Formula & Symmetry & Theory & Magnetic moment [μB/atom] \\
\hline
orthorhombic ThNi$_5$P$_2$ & Immm, #71 & DFT (r2SCAN) & 0.00 \\